Simulation summary

[HSE06 hybrid DFT] cubic gallium arsenide, defect pair of a tin atom occupying a gallium lattice site and a vacant arsenic site (SnGa–VAs), charge +1, spin 1/2, about Cs symmetry, nucleus: As with 3 Ga at 2.44 to 2.46 Å and 1 Sn at 2.73 Å, 5.99 Å from the atom with the most spin (remark: this charge is never the stable one): CQ(⁷⁵As) = 23.1 MHz, EFG asymmetry parameter η = 0.72, spin density integrated over the atom's Voronoi cell = 0.081 electrons, spin-up minus spin-down s occupation in the atom's PAW sphere = 0.011 electrons, p-orbital spin population in the atom's PAW sphere = 0.036 electrons, d contribution to the site's PAW-sphere spin magnetisation = 0.001 electrons